Q: What does r²SCAN give for NiSe (P4/nmm, no. 129)?
A: The net moment is 0.0 μB/atom.

Q: What does r²SCAN give for NaSb(BO3)2 (R-3, no. 148)?
A: The density is 4.07 g/cm³ and the cohesive energy is 5.51 eV/atom.